DFT results

| compound | system | functional | remark | stable charge state throughout the Si band gap [e] |
|---|---|---|---|---|
| N dangling bond (backed by two Si) with Se in place of the N near the interface of nitrided SiO2 on Si(110) | Si side of interface 2, d = 0.2 Å | HISS | one site in one model; shallow levels aren't counted | 0.00 |